Computed values

Compound, System, Method, Remark, Result
SiO2 on the polar faces of 4H-SiC, O atom (bonded to 2 Si at 1.58 to 1.84 Å with an angle of 115°; 1.8 Å from the defect's centre; 3.0 Å into the amorphous SiO2 from the interface at the Si face (0001) of 4H-SiC) at a Si dangling bond (backed by three O) (charge -1; 4.7 Å into the amorphous SiO2 from the interface at the Si face (0001) of 4H-SiC) in a stack, r2SCAN ΔSCF on HSE06 geometries, atoms' shifts narrowly missed their lab check; one small model of the interface, E_B − ⟨E_B⟩ for O 1s (average taken inside the amorphous SiO2 without the defect) -2.65 eV
amorphous InGaZnO4 of low density (5.53 g/cm³), "O atom (neighbours Ga at 1.91 Å (which has 4 O), Zn at 1.98 Å (4 O), Zn at 2.06 Å (4 O), In at 2.27 Å (5 O); 2.33 Å from the defect) at an O vacancy (charge +2; the missing O was bonded to 1 Ga and 2 Zn; nearest metals Zn at 2.2 Å, Ga at 2.3 Å, Zn at 2.5 Å, Zn at 3.1 Å and Ga at 3.7 Å)", HSE06 ΔSCF on r2SCAN geometries, "not checked against measurements; a learned potential made the glass; without the cell's charged background, about 0.2 eV higher per unit of positive charge", O 1s XPS binding energy shift vs. the mean over O atoms in the defect-free film 1.00 eV
a-InGaO (In:Ga = 1:1), "O atom (neighbours In at 2.14 Å (which has 6 O), In at 2.17 Å (6 O), In at 2.21 Å (5 O), In at 2.22 Å (5 O); 3.46 Å from the defect) at an O vacancy holding one H (charge +1; as H on metal; the missing O was bonded to 4 In; nearest metals In at 2.2 Å, In at 2.3 Å, In at 2.4 Å, In at 2.5 Å and In at 3.7 Å)", HSE06 ΔSCF on r2SCAN geometries, "not checked against measurements; a learned potential made the glass; without the cell's charged background, about 0.2 eV higher per unit of positive charge", O 1s XPS binding energy shift vs. the mean over O atoms in the defect-free film 0.16 eV
monoclinic HfO2, "Si_Hf, charge 0, atom: O with 1 Si at 1.71 Å and 3 Hf at 2.35 to 2.77 Å, 1.7 Å from the defect", HSE06 ΔSCF on r2SCAN geometries, such values missed their lab check, O 1s core-level shift relative to the same site in the perfect crystal 0.31 eV; O 1s core-level shift with respect to the site-averaged pristine bulk value 0.57 eV
α-cristobalite SiO2(101) surface with 4.9 single silanol groups per nm², "O atom (in Cl2HMoOS; bonded to Mo) of the adsorbed product of the step O-MoOCl3* + H2S → O-MoOCl2(SH)* + HCl (earlier: MoOCl4 binds at O-H and loses Cl as HCl), coverage 0.61 per nm²", PBEsol ΔSCF on r2SCAN+rVV10 geometries, not checked against measurements; the product may have lower forms, O 1s core-electron binding energy shift (ΔCEBE) relative to O bound to Mo in an isolated MoOCl4 molecule -1.23 eV
uncovered (111) face of aluminum, "O atom (in Cl3MoO; bonded to Mo) of the adsorbed product of the step MoOCl4 → MoOCl3* + Cl*, coverage 0.91 per nm²", PBEsol ΔSCF on r2SCAN+rVV10 geometries, not checked against measurements; the product may have lower forms, O 1s binding energy plus the adsorbate-free surface's work function minus the 1s binding energy of O bonded to Mo in gaseous MoOCl4 -4.83 eV